{"formula": "amorphous InGaZnO4 quenched at 3 K/ps", "case": "O atom (bonded to 3 In and 1 Ga; 3.44 Å from the defect) at an O vacancy holding one H (charge -1; as H on metal; the missing O was bonded to 2 In and 1 Zn; nearest metals In at 1.8 Å, In at 1.8 Å, Zn at 2.0 Å, Ga at 3.0 Å and Ga at 3.4 Å)", "xc": "r²SCAN", "remark": "such values missed their lab check; a learned potential made the glass; metals trap two of the electrons, and in HSE06 such forms are almost never as stable as charge +1", "quadrupole coupling C_Q of ¹⁷O [MHz]": -1.86, "field-gradient asymmetry η": 0.37}